DFT results

cyclo[SiSiSi]* on Ir(111); r2SCAN+rVV10//rev-vdW-DF2 (remark: the same calculation in rev-vdW-DF2 missed its lab check; an adsorbate's atoms are at most weakly bonded to each other); formation energy (against SiH4(g) and H2(g)): -4.65 eV
OBO* on Mo(110); RPBE//rev-vdW-DF2 (remark: the same calculation in rev-vdW-DF2 missed its lab check); formation energy (against H2O(g), BH3(g) and H2(g)): -2.86 eV